[DFT (r2SCAN)] Ti3ZrC3 (Cmcm): compression modulus = 204 GPa
[MACE-MPA-0 (machine-learned potential)] La3Sb2Te (#164): compression modulus = 50 GPa
[PET-OMat-S (machine-learned potential)] S5Sn6 (#12): compression modulus = 34 GPa
[DFT (r2SCAN)] Cr2PtRh (#65) (remark: not the ground state; doubtful): compression modulus = 291 GPa
[SevenNet-0+D3(BJ) (machine-learned potential)] CoH6KZn (#149), on the lattice of RbZnCoH6 (remark: doubtful: it relaxed to a cell whose proportions differ from the given one's by over 8%): compression modulus = 37 GPa
[hybrid DFT (HSE06)] Br2CsH (#140): compression modulus = 9 GPa
[MACE-MPA-0 (machine-learned potential)] FeNi4Pt4 (#139): compression modulus = 226 GPa
[DFT-PBEsol] Mg2SeTe5Zn4 (#156), on the lattice of Cd2Zn4SeTe5: compression modulus = 45 GPa
[PET-OMat-S (machine-learned potential)] Sr2AgAuBi2 (P-4m2): compression modulus = 42 GPa
[SevenNet-0 (machine-learned potential)] SiV6W (#200): compression modulus = 206 GPa
[DFT (r2SCAN)] Fe8MnNi3 (#47), on the lattice of MnFe8Pd3: compression modulus = 93 GPa
[DFT (LDA)] CoInS2 (#166), on the lattice of AuCoS2: compression modulus = 155 GPa
[hybrid DFT (HSE06)] CoInY (#12) (remark: doubtful: it relaxed to a cell whose proportions differ from the given one's by over 8%): compression modulus = 76 GPa
[DFT (r2SCAN)] Ir3U (#221): compression modulus = 289 GPa
[DFT (LDA)] rock-salt ZnS (Fm-3m): compression modulus = 110 GPa [experiment: bulk modulus = 103.6 GPa (6-coordinate, high-pressure phase)]
[PET-OMAD-S (machine-learned potential)] Cu2SiY (#63): compression modulus = 105 GPa